- Cu₄MgCaSr₂Sb₄ [No. 12]: rev-vdW-DF2 calculated bandgap energy 0.00 eV
- SnGeSe₂ [No. 74]: OFR2 heat of formation -0.28 eV per atom
- Ga₃Ir₄FeLa₂ [No. 115]: mBEEF (remark: not the ground state) net spin moment 0.35 μB/atom
- Cu₄Ti₃Nb₂ [No. 164]: rSCAN average DOS within approximately ±0.2 eV of the Fermi level 1.288 states/eV per atom
- Fe₃W₂As [No. 194]: PBEsol density 13.72 g cm⁻³, average distance from each atom to its closest neighbor 2.447 Å, lattice parameter along the a axis 4.761 Å, c-axis length 7.524 Å, mean bond length between the As site and its 6 nearest neighbours 2.362 Å
- SnNaAs [No. 186]: PET-MAD-S 1.6 (machine-learned potential) heat of formation -0.42 eV per atom
- MnFe2Al3 [P4/mmm]: PBEsol+DMFT max. long-lived d moment (PM state) 2.155 Bohr magnetons, maximum instantaneous local moment of a d shell 2.675 Bohr magnetons
- Mo₃Ti [No. 225], +1% (111) biaxial strain: LDA calculated bandgap energy 0.00 eV
- HfZrVS6 [R3]: rVV10 net spin moment 0.11 μB/atom
- ZnAu₆Mn [No. 12]: PBEsol heat of formation -0.09 eV per atom
- 3R-AlAgO₂, uniaxial strain ∥ [11̄00]: -2.4%: SOGGA11 energy relative to the unstrained structure 5.994 meV atom⁻¹, stress along the uniaxial loading direction (positive for tension) -6.633 GPa
- LuSiNO₂ [No. 74], with the lattice vectors of LuTiNO₂: B1WC calculated lowest direct bandgap 2.644 eV, median ħω of optical transitions 8.860 eV